Calculated properties

InGeF5 (space group Immm) was studied in r2SCAN, where its hole density of states mass equals 3.2 m_e, its effective density of valence states at 300 K equals 1.4e+20 per cm³ and its distance to the next valence band equals 2.35 eV.